Calculated properties

CoB4O7 (Cmcm), spins alternating (001) planes | r2SCANh | computed band gap 3.94 eV